## C54-TiSi2, V_Ti-mediated Ni_Ti diffusion, path: the lowest for long-range travel along one line
GGA-PBEsol results
remark: not checked against measurements
minimum eigenvalue of ΔP_ij = P_ij(saddle) − ⟨P_ij(ground state)⟩, averaged over orientations, P being the elastic dipole tensor (positive for expansion): 1.6 eV
second-largest eigenvalue of the migration dipole tensor P_sad − ⟨P_gs⟩, ground state averaged over its orientations, positive sign for dilation: 8.3 eV
highest principal value of the activation elastic dipole tensor (saddle point minus orientation-averaged ground state, positive for expansion): 17.1 eV